First-principles data

| compound | symmetry | case | method | d_NN(Au), bulk, q = -2 [Å] | net charge on the gold atom from Löwdin population analysis, for the bulk defect with total charge -2 [e] |
|---|---|---|---|---|---|
| AlSb | F-43m | Au_Al substitutional defect at a 90° Shockley partial with Al core, Burgers vector 1/6⟨112⟩, line along ⟨110⟩, glide plane (111), core structure: glide set, with the double-period reconstruction, one defect per 17.5 Å of line | DFT-r2SCAN | 2.67 | 0.51 |